Calculated properties

r2SCAN predicts that Be3Ti2N4 (P63/mmc) has an enthalpy of formation of -1.5 eV atom⁻¹.
r2SCAN+rVV10 gives Zn5(ClO4)(NO3)9 (P1) an enthalpy of formation of -0.6 eV atom⁻¹.
r2SCANh gives NaBeP (P2$_1$3, cubic) an enthalpy of formation of -0.4 eV atom⁻¹.
In the lab, VBr3 (R-3) shows a formation enthalpy of -433.5 kJ/mol (298 K). HSE06 predicts that VBr$_3$ (P-1, triclinic) has an enthalpy of formation of -1.3 eV atom⁻¹.
r2SCAN+rVV10 gives InSeI (P3m1, trigonal) an enthalpy of formation of -0.7 eV atom⁻¹.
r2SCAN predicts that La$_4$Mn (P-3m1, trigonal) has an enthalpy of formation of 0.1 eV atom⁻¹.
r2SCAN predicts that Ba2CuO2Br (R-3m) has an enthalpy of formation of -2.3 eV atom⁻¹.
PBE predicts that YFeSi (P4/nmm, tetragonal) has an enthalpy of formation of -0.6 eV atom⁻¹.
PBE gives CoTe$_6$Br$_3$ (R-3c, rhombohedral) an enthalpy of formation of -0.2 eV atom⁻¹.
r2SCAN predicts that Na$_2$Al$_2$O(BO$_3$)$_2$ (P312, trigonal) has an enthalpy of formation of -2.8 eV atom⁻¹.
r2SCAN+U gives Sr$_2$Co$_2$O$_5$ (Pmmm, orthorhombic) an enthalpy of formation of -2.1 eV atom⁻¹.
r2SCAN gives CuCdMnSe$_6$ (Pc, monoclinic) an enthalpy of formation of -0.3 eV atom⁻¹.
r2SCAN+rVV10 predicts that H$_5$O$_2$I (Cm, monoclinic) has an enthalpy of formation of -0.8 eV atom⁻¹.
PBE predicts that PtSnS (Pmn2$_1$, orthorhombic) has an enthalpy of formation of -0.5 eV atom⁻¹.
r2SCAN+rVV10 gives Ca$_2$AsN$_3$ (Cmc2$_1$, orthorhombic) an enthalpy of formation of -0.8 eV atom⁻¹.
r2SCAN+rVV10 predicts that Li4CoMn2N3 (C2) has an enthalpy of formation of -0.4 eV atom⁻¹.
r2SCAN+rVV10 gives CsCl·2H$_2$O (P4mm, tetragonal) an enthalpy of formation of -1.4 eV atom⁻¹.
optB86b-vdW predicts that RhO(OH) (Pmn2$_1$, orthorhombic) (spin polarization neglected) has an enthalpy of formation of -1.0 eV atom⁻¹.
r2SCAN gives LiCuO$_2$ (P3m1, trigonal) an enthalpy of formation of -1.2 eV atom⁻¹.
HSEsol gives Ag4ZrS4 (P-43m) an enthalpy of formation of -0.4 eV atom⁻¹.
r2SCAN+rVV10 gives LiFeScSe$_3$ (P6$_3$22, hexagonal) an enthalpy of formation of -1.3 eV atom⁻¹.
r2SCAN+rVV10 gives LaTeI (P2$_1$/c, monoclinic) an enthalpy of formation of -1.8 eV atom⁻¹.
rev-vdW-DF2 gives LiGeCl3 (P63) an enthalpy of formation of -1.3 eV atom⁻¹.
r2SCAN predicts that SrHgCd (P-6m2, hexagonal) has an enthalpy of formation of -0.5 eV atom⁻¹.
r2SCAN+U+rVV10 predicts that Ba$_2$Cr(BO$_3$)$_2$ (C2/m, monoclinic) has an enthalpy of formation of -2.9 eV atom⁻¹.
PBEsol predicts that Na$_3$SbS$_3$ (R3m, rhombohedral) has an enthalpy of formation of -0.8 eV atom⁻¹.
r2SCAN+U predicts that natrochalcite-type NaNi$_2$Mo$_2$O$_{10}$H$_3$ has an enthalpy of formation of -1.7 eV atom⁻¹.
r2SCAN predicts that MgOsGe2 (Immm, #71) has an enthalpy of formation of 0.0 eV atom⁻¹.
r2SCAN gives ZnFe2TcO6 (R3) an enthalpy of formation of -1.6 eV atom⁻¹.
r2SCAN+rVV10 gives Eu(OH)Cl (R3m, rhombohedral) an enthalpy of formation of -2.3 eV atom⁻¹.
r2SCAN predicts that MoSi$_2$N$_4$ (P6$_3$/mmc, hexagonal) has an enthalpy of formation of -1.1 eV atom⁻¹.
r2SCAN+U predicts that Na$_3$Fe$_5$O$_9$ (P1, triclinic) has an enthalpy of formation of -1.7 eV atom⁻¹.